crystal  symmetry  system  method  remark  result
trigonal Co2 Cu1 Ti3  P-3m1  -  EAM (force field)  -  lowest optical phonon at the zone centre (negative if imaginary) 113.8 cm⁻¹
orthorhombic Co1 Ge3 Ni3 Zr2  Amm2  ε_biax = +2% in the (001) plane  r2SCAN  -  volume 14.5 Å³ per atom
orthorhombic Ba5 O14 Sr1 Ti4  Amm2  -  PBEsol  -  volume 13.8 Å³ per atom
As5 P1  -  freestanding sheet  PBEsol  -  lattice constant a 3.646 Å; lattice constant b 13.12 Å; mean distance to the nearest neighbour 2.415 Å; height between the outermost atoms 2.602 Å; shortest distance from As to its first shell of neighbours 2.337 Å; longest distance from As to its first shell of neighbours 2.496 Å
Cd7SSe5Te  R3m  -  PBEsol  -  energy of formation -0.44 eV per atom
monoclinic Ag1 Bi1 In2 Ni3  Cm  -  optPBE-vdW  -  density of states within about 0.2 eV of the Fermi level 0.594 states/eV per atom
tetragonal Fe1 Hf3 Ir2  P4/mmm  ε_biax = +2.4% in the (001) plane  PBEsol  -  spin polarisation near the Fermi level 20.46 %; largest spin moment on one atom 0.859 μB; energy relative to the unstrained cell 14.27 meV/atom; mean in-plane stress, positive in tension 7.033 GPa
Fe5Ir  Amm2  -  PBEsol  doubtful  energy of formation -0.03 eV per atom